According to r²SCAN, BaBiS2F (No. 129) (keeping the SrBiS2F lattice) has a theoretical band gap of 0.98 eV. According to GGA-PBEsol, ZrMoN2 (No. 187) (+1% biaxial strain in (0001), no Poisson relaxation) has a mean distance to the nearest neighbour of 2.113 Å, a shortest distance from N to its first shell of neighbours of 2.113 Å and a longest distance from N to its first shell of neighbours of 2.210 Å. According to GGA-PBEsol, TaNb4P5 (P-6m2) has a volume of 15.6 Å³/atom. According to rigid-ion Morse (force field), ordered ZnSn0.5Ge0.5O3 (No. 146) (under biaxial strain of -0.8% in the (10-10) plane) has a volume of 10.1 Å³/atom.